a free-standing (001) film of 6 cation layers cut from monoclinic (P21/c) HfO2, 2×1 cell, bare, doped with 1 Al for Hf and 1 F for O per 53 Å² cell, dopants in the outermost cation layer; r2SCAN on r2SCAN+rVV10 geometries (remark: the same calculation in r2SCAN+rVV10 missed its lab check; includes a lasting rearrangement of the host); segregation energy from the film's middle (negative if favorable): -1.947 eV per Al
a free-standing (-111) film of 6 cation layers cut from monoclinic (P21/c) ZrO2, with 2 H2O taken up on each face, doped with 1 Al for Zr and 1 interstitial H per 44 Å² cell, dopants in the second cation layer; one-shot HSE06 on r2SCAN+rVV10 orbitals and geometries (remark: the same calculation in r2SCAN+rVV10 missed its lab check); segregation energy from the film's middle (negative if favorable): -0.064 eV per Al
a free-standing (0001) film of 7 cation layers cut from wurtzite (P63mc) GaN, 2×2 cell, with 3 × (OH⁻ added on the positive face and H⁺ added on the negative face), doped with 1 Al for Ga per 35 Å² cell, dopants in the outermost cation layer at the polarization's positive face; r2SCAN+rVV10 (remark: this method missed its lab check); segregation energy from the film's middle (negative if favorable): -0.512 eV per Al
substrate-free SnO₂ film (tetragonal rutile, P42/mnm) with (110) orientation and 6 layers of cations, 2×1 cell, bare, doped with 2 Al for Sn and 1 O vacancy per 43 Å² cell, dopants in the second cation layer; LDA on r2SCAN+rVV10 geometries (remark: the same calculation in r2SCAN+rVV10 missed its lab check); segregation energy from the film's middle (negative if favorable): 0.109 eV per Al
substrate-free TiO₂ film (tetragonal rutile, P42/mnm) with (110) orientation and 6 layers of cations, 2×1 cell, bare, doped with 1 Al for Ti and 1 interstitial H per 38 Å² cell, dopants in the outermost cation layer; LDA on r2SCAN+rVV10 geometries (remark: the same calculation in r2SCAN+rVV10 missed its lab check); segregation energy from the film's middle (negative if favorable): -0.048 eV per Al